First-principles data

MoSe4Ta (No. 187) by rVV10 → bulk modulus 49 GPa
Cu4SSe5Zr2 (No. 8) by DFT (PBEsol) → bulk modulus 58 GPa